{"formula": "amorphous Ru72B28 with one Ru atom replaced by Ge", "case": "mean over sites", "xc": "RPBE on r2SCAN geometries", "remark": "not checked against measurements; a learned potential made the glass; some hops don't start from their lowest state; some hops differ from the host atom's; sites were chosen for an easy hop of the host's atom", "solute–vacancy binding energy for an adjacent Ru vacancy (positive = attraction) [eV]": 0.35}
{"formula": "amorphous InGaZnO_x (In/Ga/Zn molar ratio 1/1/2)", "case": "Ga atom (with a share of the trapped electrons; neighbours O at 1.82, 1.87 and 1.91 Å; nearest metal Ga at 2.54 Å; 1.75 Å from the defect) at an O vacancy (charge 0; the missing O was bonded to 2 Ga and 1 Zn; nearest metals Ga at 1.5 Å, Ga at 1.7 Å, Zn at 2.0 Å, Zn at 3.5 Å and Ga at 3.6 Å)", "xc": "r2SCAN ΔSCF", "remark": "not checked against measurements; a learned potential made the glass", "XPS chemical shift ΔEb of the Ga 2p level relative to its mean in the defect-free film [eV]": -0.40}
{"formula": "RP-type layered perovskite Ca5Ti4O13", "case": "stress-free, space group Cmc21, the ideal Ruddlesden-Popper cell's axes a ≤ b", "xc": "LDA", "remark": "not checked against measurements", "average Ti polar off-centering along a [angstrom]": 0.020, "mean polar displacement Δ_Ti along b [angstrom]": 0.020, "mean Ti polar displacement ⟨uc⟩ [angstrom]": 0.000}
{"formula": "one O2 molecule on free-standing graphene with a divacancy", "xc": "HSE06-D3(BJ) on r2SCAN+rVV10 geometries", "remark": "r2SCAN+rVV10 missed its lab check on the few such cases measured; bonds of the sheet break open; one such state, which may not be the lowest", "dissociative chemisorption energy relative to the free gas molecule [eV]": -8.45}
{"formula": "MgO", "sg": "Fm-3m", "case": "Sb on Mg's site, charge -1, no free-carrier scattering, 1e20 defects/cm³", "xc": "PBEsol (partly with r2SCAN force constants) + T-matrix and Boltzmann transport", "remark": "the same calculation in r2SCAN missed its lab check on dopants that give free carriers; the defect's scattering is probably a little low; may not be converged in the phonon mesh", "drop in κ_lat at room temperature [%]": 55, "increase in inverse thermal conductivity at room temperature [m K/kW]": 23}
{"formula": "bare, unpassivated NiSi(010) (space group No. 62, Pnma setting, b shortest)", "case": "C atom (bonded to H, 2 C and Ru, and to Ni of the surface) of intact adsorbed Ru(EtCp)2, coverage 0.44 per nm²", "xc": "RPBE ΔSCF on r2SCAN+rVV10 geometries", "remark": "not checked against measurements; the thin slab distorts; the surface is metastable, as it has a lower form; partly dissociated, with a bond stretched by over 18%", "EB(C 1s) + Φ(adsorbate-free surface) − EB(C 1s of C bonded to H, 2 C and Ru in gaseous Ru(EtCp)2, heavy neighbors at 1.43, 1.43 and 2.18 Å) [eV]": -0.66}
{"formula": "bulk crystalline Pb(C4H10NS)2, C4H10NS written in SMILES as CN(C)CC[S-]", "case": "molecular crystal, space group P212121, 4 formula units per primitive cell, an ordered model of a disordered crystal", "xc": "rev-vdW-DF2", "mean Pb–S bond distance [angstrom]": 2.691, "shortest S···H contact between neighbouring molecules [angstrom]": 2.78, "minimum intermolecular H–H distance [angstrom]": 2.17, "shortest C···H contact between neighbouring molecules [angstrom]": 2.82, "shortest Pb···S contact between neighbouring molecules [angstrom]": 3.89}
{"formula": "the reactant complex of the gas-phase insertion WBr5 + SiCl2 → W(SiBrCl2)Br4", "case": "doublet", "xc": "ωB97X-D3(BJ)", "W–Br distance (bond broken in the reaction) [angstrom]": 2.63, "W–Br Mayer BO (bond cleaved in the reaction)": 0.59, "W–Si separation for the bond created by the reaction [angstrom]": 3.52, "W–Si Mayer BO (bond made in the reaction)": 0.00, "Si–Br separation for the bond created by the reaction [angstrom]": 2.50, "Si–Br Mayer BO (bond made in the reaction)": 0.67}
{"formula": "wurtzite ZnO", "sg": "P63mc", "case": "Mn on Zn's site, charge 0, spin 5/2, about C3v symmetry, nucleus: Zn with 4 O at 1.97 to 1.98 Å, 3.22 Å from the atom with the most spin, mean of 3 alike", "xc": "DD-PBE0 on HSE06 geometries", "⁶⁷Zn quadrupolar coupling constant CQ [MHz]": 2.11, "spin-up minus spin-down electron count in the atom's Voronoi cell [electrons]": 0.003}
{"formula": "β-Si3N4(0001) slab capped with 6.0 NH2/nm² and 6.0 NH/nm²", "case": "etch step (*N)2(*NH)Si(CH3) + HF(g) + H2O(g) → (*N)2SiF(CH3)···*NH2 + H2O(g) (HF adding across the Si-N back bond (to *NH), with H2O as the proton's relay), 1.50 nm² cell", "xc": "HSE06-D3(BJ)//r2SCAN+rVV10 with a CCSD(T) cluster correction", "remark": "r2SCAN+rVV10 missed its lab check on barriers", "ETS (relative to separated reactants) [eV]": 0.23, "reverse activation energy from an intermediate [eV]": 0.42}
{"formula": "interstitial oxygen in low-density amorphous InGaZnO4 (5.53 g/cm³)", "case": "at a site where it rests at charge 0 as a peroxide ion, with O bonded to Zn at 2.00 Å, In at 2.16 Å, and O bonded to Zn at 2.06 Å, Zn at 2.11 Å, In at 2.28 Å, Fermi level at the conduction band minimum, against ½O2", "xc": "HSE06 (relaxed in HSE06)", "remark": "a learned potential made the glass; not checked against measurements, and a related check on crystals missed; one site in one model; includes a lasting rearrangement of the glass", "E^f (q = -2) [eV]": -1.11}
{"formula": "rhombohedral BaO3Ti", "case": "Li substitutional on Ti (LiTi)", "xc": "DD-RSH-CAM", "(0/1+) level relative to the valence band maximum [eV]": 1.63, "(0/1+) level's depth below the conduction band minimum [eV]": 3.56}
{"formula": "gaseous Ge(NH2)4", "case": "name: tetraaminogermane", "xc": "binary-encounter-Bethe (BEB) theory on G0W0 levels//ωB97X-D3(BJ)", "remark": "this method missed its lab check", "total electron-impact ionization cross section at the peak [Å²]": 14.7}
{"formula": "pristine m-ZrO2(001)", "case": "ordered monolayer of the phosphonic acid C8H19O3P (R-PO(OH)2 → RPO3H* + H*, R = octyl, H* on a surface anion)", "xc": "rev-vdW-DF2", "remark": "this kind of calculation missed its lab check; at one density or more, protons moved, so the layer isn't quite the equation's product; at one density or more, includes a rearrangement of the surface", "grafting density σ with the lower energy per molecule (tested at 2.48 and 3.73) [molecules/nm²]": 2.48}
{"formula": "Si(110) (rest of the surface covered with H)", "case": "reaction CH3* + H* → CH4(g) (recombinative desorption) at two top atoms that face each other across a trough (Si-CH3 and Ge-H), 1.25 nm² cell", "xc": "r2SCAN+rVV10", "remark": "its k-points omit Γ, so the gap may be too wide", "highest occupied orbital energy E_HOMO of the unreacted slab (vacuum level at zero) [eV]": -5.17, "slab LUMO energy relative to vacuum before the reaction step [eV]": -3.11, "slab HOMO energy vs. vacuum after reaction (any gas-phase product removed) [eV]": -5.07}
{"formula": "gaseous SbCl2(NEtMe)", "case": "name: dichloro(ethylmethylamido)antimony", "xc": "binary-encounter-Bethe (BEB) theory on Hartree-Fock orbitals with an ωB97M-V threshold", "remark": "not checked against measurements", "total ionisation cross section σ_ion for 10 eV electrons [Å²]": 0.217, "total ionisation cross section σ_ion for 12 eV electrons [Å²]": 0.763, "total ionisation cross section σ_ion for 15 eV electrons [Å²]": 2.77, "total ionisation cross section σ_ion for 20 eV electrons [Å²]": 7.37, "total ionisation cross section σ_ion for 30 eV electrons [Å²]": 13.9, "total ionisation cross section σ_ion for 50 eV electrons [Å²]": 19.2}
{"formula": "Y at the coincidence interface of Cu(111) with β-Si3N4(0001)", "case": "one solute atom per 0.50 nm², matched at 9:1 surface cells, rotated by 0°, Si3N4 strained by -0.3% and -0.3%", "xc": "r2SCAN", "remark": "this method missed its lab check; an idealized interface, with no sites tried inside the Si3N4; may not be fully relaxed; the conductor would break within itself first; the fracture surfaces are metastable", "Rice-Wang change in cleavage work per impurity atom (negative when embrittling), impurity left on the Cu side of the cleaved interface [eV]": -0.22, "areal change in interface separation energy caused by the solute, solute left on the Cu surface [J/m²]": -0.07}
{"formula": "free-standing fluorite-type CeO2 (Fm-3m) nanosheet with (100) faces and 6 cation layers", "case": "with 1 HF taken up on each face per 29 Å² cell", "xc": "HSE06 on r2SCAN+rVV10 geometries", "remark": "not checked against measurements", "γ_surf (mean of both faces, relative to the crystal and free HF at 0 K) [J/m²]": 0.4, "film energy relative to the bulk cubic (fluorite, Fm-3m) phase and free HF molecules at 0 K [meV per cation]": 131.8, "ΔE per adsorbed HF with respect to the clean film (negative when adsorption is favored) [eV]": -2.026}
{"formula": "4H-SiC(000-1), with one H on each top C atom", "case": "etch step (*Si)3CH + HCl(g) → (*Si)3CCl + H2(g) (HCl replacing H), 0.98 nm² cell", "xc": "HSE06-D3(BJ)//r2SCAN+rVV10 with a ωB97M-V cluster correction", "remark": "not checked against measurements; on the hexagonally stacked one of this polytype's two terraces", "reactant adsorption energy (negative if bound) [eV]": -0.20, "E_rxn (non-interacting products minus non-interacting reactants) [eV]": 0.69, "final-state energy relative to the separated reactants (products still adsorbed) [eV]": 0.62, "desorption energy of the gas-phase product [eV]": 0.07}
{"formula": "OCHCC(O)O* → CHCC(O)O* + O* on Ir(100)", "xc": "rev-vdW-DF2", "remark": "the barrier may be too low, as DFT didn't follow the whole path", "stretched O-C bond length in the TS geometry (bond breaking) [angstrom]": 2.22, "imaginary frequency of the transition state (magnitude, rigid slab) [cm^-1]": 207, "net atomic Bader charges summed over the adsorbate in the transition state [e]": -1.40, "zero-point vibrational energy correction to the forward reaction barrier [eV]": -0.08}
{"formula": "ZnO with 4.17% cation-site Y doping compensated by 2.08% cation-site vacancies in the layered-hexagonal (h-BN-type) phase, layers held planar", "case": "stress-free, one quasi-random Zn45Y2O48 cell", "xc": "r2SCAN+rVV10", "Zn effective coordination number": 4.4, "mean bond distance of Zn to its bonded neighbours [angstrom]": 2.026, "Y effective coordination number": 4.6, "mean bond distance of Y to its bonded neighbours [angstrom]": 2.211, "O effective coordination number": 4.3, "mean bond distance of O to its bonded neighbours [angstrom]": 2.031}
{"formula": "TaCl5 on clean Pd(111)", "case": "coverage 0.95 per nm², intact", "xc": "r2SCAN+rVV10", "length of the shortest adsorbate-to-surface Ta-Pd bond [angstrom]": 2.60, "length of the shortest adsorbate-to-surface Cl-Pd bond [angstrom]": 2.42, "maximum change in Ta–Cl bond length upon adsorption [angstrom]": 0.199}
{"formula": "an N dangling bond (backed by two Ga and one Al) with O in place of the N near the interface of Si3N4 on the polar faces of Al0.25Ga0.75N", "case": "1.1 Å into the Al0.25Ga0.75N from interface 2, the N face, (000-1), of Al0.25Ga0.75N against Si3N4", "xc": "r2SCAN", "remark": "one site in one model; not checked against measurements", "energy of the passivation reaction with O2 and N2 molecules as atom reservoirs, Fermi level at the mid-gap of Al0.25Ga0.75N, exothermic < 0 [eV]": -4.19}
{"formula": "Si2H6 on a free-standing WSe2 monolayer", "case": "coverage 0.66 per nm², intact", "xc": "RPBE-D3//r2SCAN+rVV10", "remark": "not checked against measurements", "electronic adsorption energy ΔE_ads, exothermic negative [eV]": -0.38}
{"formula": "SiO2 on Si0.75Ge0.25(001) strained to Si", "case": "Si dangling bond (backed by two Si and one Ge, a model of the Pb1 centre) near the interface, 1.0 Å into the Si0.75Ge0.25 from interface 1, total charge 0, reaction: Si-F + H2O → Si-OH + HF", "xc": "r2SCAN", "remark": "one path at one site in one model; a higher saddle may be missing; only H's modes are counted, with one too many at the saddle; not checked against measurements", "ZPE correction to Ea,fwd with ordinary hydrogen (protium) [eV]": 0.018, "zero-point energy correction to the forward activation energy, with deuterium [eV]": 0.013, "ZPVE correction to the reverse reaction barrier with H [eV]": 0.039, "zero-point vibrational energy correction to the reverse activation barrier, deuterium isotope [eV]": 0.028, "reaction ZPE change, products minus reactants, with ¹H [eV]": -0.022, "ZPE correction to the reaction energy (D) [eV]": -0.015}
{"formula": "gaseous TeMe(NiPr2)⁺", "case": "doublet, cation of: (diisopropylamido)(methyl)tellurium", "xc": "ωB97X-D3(BJ)", "remark": "the ion is at best metastable", "Te–C distance (center to ligand) [angstrom]": 2.100, "Te–N interatomic distance [angstrom]": 1.954, "C-Te-N bond angle [°]": 100}
{"formula": "monoclinic (P21/c) Hf0.5Zr0.5O2 with La on 6.25% of the cation sites, compensating vacancies on 1.56% of the O sites and uncompensated vacancies on 3.12% of the O sites", "case": "stress-free, one quasi-random Hf15Zr15La2O61 cell", "xc": "r2SCAN+rVV10", "mean atomic charge of Hf from Bader analysis [e]": 2.65, "mean atomic charge of O from Bader analysis [e]": -1.35}
{"formula": "bixbyite-structured In2O3 (111) surface without adsorbates", "case": "etch step *OH + *OH → *O + H2O(g) (H2O forming from OH and a neighbouring OH; once the site has reacted with 2 HCl), 1.78 nm² cell", "xc": "rev-vdW-DF2//r2SCAN+rVV10", "remark": "not checked against measurements; the initial surface may have a lower form", "energy barrier [eV]": 1.37}
{"formula": "H-passivated Ge(100)-2×1 surface made up of H–Ge–Ge–H dimers", "case": "band of the symmetric C-H stretch of CH3 bonded to Si (3 modes per cell) at the reacting site after the step Ge-H* + SiMe3(NMe2) → Ge-SiMe3* + HNMe2, 1.3 nm² cell", "xc": "r2SCAN+rVV10", "remark": "not checked against measurements; the product may have lower forms", "out-of-plane IR intensity per cell [km/mol]": 6.4}
{"formula": "HfZrO4", "sg": "Pc", "case": "C on O's site next to Sc on Hf's site, polar orthorhombic phase, Hf and Zr in alternate (001) planes, charge 0, spin 1/2, on the O site with 2 Hf and 1 Zr at a mean 2.11 Å, about C1 symmetry, nucleus: Sc with 6 O at 2.03 to 2.28 Å and 1 C at 2.26 Å, part of the defect, 2.26 Å from the atom with the most spin", "xc": "PBEsol on HSE06 geometries", "remark": "this charge is never the stable one", "spin-up minus spin-down electron count in the atom's Voronoi cell [electrons]": 0.008}
{"formula": "am-SiO2 with 4.1 F per nm² of surface", "case": "etch step (*O)SiF3 + H(g) → *OH + SiF3(g) (H• breaking the last Si-O back bond, from the O side; once the site has reacted with 2 HF), at a site where one Si atom starts bonded to F at 1.56, F at 1.57, F at 1.57, O at 1.60 Å, 1.45 nm² cell", "xc": "r2SCAN+rVV10", "remark": "one patch of a glass that a learned potential made; one site of one small amorphous model; the surface is metastable, as it has a lower form", "ZPE correction to the adsorption energy before reaction [eV]": 0.03, "ZPE correction to the reaction energy (separated reactants → separated products) [eV]": 0.21}
{"formula": "corundum (Al2O3)", "case": "La-C pair (LaAl–CO), charge +1, spin 1/2, about C1 symmetry, nucleus: La with 9 O at 2.16 to 2.99 Å and 1 C at 2.38 Å, part of the defect, 2.38 Å from the atom with the most spin", "xc": "DD-PBE0 on HSE06 geometries", "remark": "this charge is never the stable one; the isotropic part lacks core polarization", "¹³⁹La Fermi contact hyperfine coupling [MHz]": -30.4, "b(¹³⁹La) (A∥ = a_iso + 2b) [MHz]": 15.6}